At the r2SCAN+U level, monoclinic ZrV3O9 (Cc) shows a single-crystal elastic constant C46 of 0.7 GPa.